At the rev-vdW-DF2 level, ThW2O8 (thorium tungstate) [I4/m, tetragonal] shows a magnetic moment of 0.00 μB per atom.

According to r2SCAN+U, TlBiMoO6 [Cm, monoclinic] has a magnetic moment of 0.00 μB per atom.

According to DFT-r2SCAN, NpSbO [P4/nmm] has a magnetic moment of 0.00 μB per atom.

At the r2SCAN+rVV10 level, Yb2MgSi2 [P4/mbm, tetragonal] shows a magnetic moment of 0.00 μB per atom.

According to r2SCAN+rVV10, CaLuO(BO3) [Pnma, orthorhombic] has a magnetic moment of 0.00 μB per atom.

At the DFT-PBE level, LaRuGe [P4/nmm, tetragonal] shows a magnetic moment of 0.00 μB per atom.

According to DFT-r2SCAN, RhPdCuSn [I-4m2, tetragonal] has a magnetic moment of 0.00 μB per atom.

At the DFT-r2SCAN level, SrCaAl4 [F-43m] shows a magnetic moment of 0.00 μB per atom.

At the DFT-PBE level, Lu2Os [I4/mmm, tetragonal] shows a magnetic moment of 0.00 μB per atom.

At the r2SCAN+rVV10 level, CsLiO [P4/nmm] shows a magnetic moment of 0.00 μB per atom.

At the DFT-r2SCAN level, MoSb2 [C2/m, monoclinic] shows a magnetic moment of 0.00 μB per atom.

At the r2SCAN+rVV10 level, Cd4Ge3Se10 [C2, monoclinic] shows a magnetic moment of 0.00 μB per atom.

At the r2SCAN+rVV10 level, MgZrSi [P4/nmm, tetragonal] shows a magnetic moment of 0.00 μB per atom.

At the r2SCAN+rVV10 level, Ag2HgBr4 (silver tetrabromomercurate) [Fd-3m, cubic] shows a magnetic moment of 0.00 μB per atom.

According to r2SCAN+rVV10, BeCN2 [P21/c, monoclinic] has a magnetic moment of 0.00 μB per atom.

At the DFT-r2SCAN level, RaPt [P63/mmc, hexagonal] shows a magnetic moment of 0.00 μB per atom.

According to r2SCAN+rVV10, K2PtF6 [P42/m] has a magnetic moment of 0.00 μB per atom.

According to DFT-r2SCAN, KBr2F [P-6m2, hexagonal] has a magnetic moment of 0.00 μB per atom.

According to DFT-r2SCAN, Rh6SiAsP [P3m1, trigonal] has a magnetic moment of 0.00 μB per atom.

At the r2SCAN+rVV10 level, NaLaSiSe4 [P212121] shows a magnetic moment of 0.00 μB per atom.

At the DFT-r2SCAN level, EuF3 (europium(III) fluoride) [P63/mmc, hexagonal] (remark: the magnetic order is undecided) shows a magnetic moment of 1.50 μB per atom.

According to DFT-r2SCAN, Tl2UO4 (thallium uranate) [Cmce, orthorhombic] has a magnetic moment of 0.00 μB per atom.

According to DFT-r2SCAN, full-Heusler Ru2TiSi has a magnetic moment of 0.00 μB per atom.

At the r2SCAN+rVV10 level, PbBi2O6 [P312, trigonal] shows a magnetic moment of 0.00 μB per atom.

According to DFT-r2SCAN, LaRuSb [P4/nmm, tetragonal] has a magnetic moment of 0.00 μB per atom.

At the DFT-PBEsol level, LaPtAgPbSn [P4/nmm, tetragonal] shows a magnetic moment of 0.00 μB per atom.

According to r2SCAN+rVV10, Ba5Pd3Sn2 [Cmcm, orthorhombic] has a magnetic moment of 0.00 μB per atom.

According to r2SCAN+rVV10, SrCuScTe3 [Cmcm, orthorhombic] has a magnetic moment of 0.00 μB per atom.

According to DFT-r2SCAN, CaY2Pd2 [C2/m] has a magnetic moment of 0.03 μB per atom.

According to DFT-r2SCAN, Mo5Sn [P4/nmm, tetragonal] has a magnetic moment of 0.00 μB per atom.

At the DFT-r2SCAN level, Heusler Ni2TaAl shows a magnetic moment of 0.00 μB per atom.

According to DFT-r2SCAN, Sc5C2O3 [I4/mmm, tetragonal] has a magnetic moment of 0.00 μB per atom.